DFT results

formula; symmetry; case; theory; calculated bandgap [eV]
ruthenium oxide RuO₄; C2/c; ε_biax = -1.5% in the (100) plane; HSEsol; 3.44
Au3In4Sn2; P3m1; -; DFT-LDA; 0.00
Al2InGaO6; R3; -; PBE+D2; 2.90
cesium sulfide Cs₂S₃; Cmc2₁; -; GGA-PBE; 1.39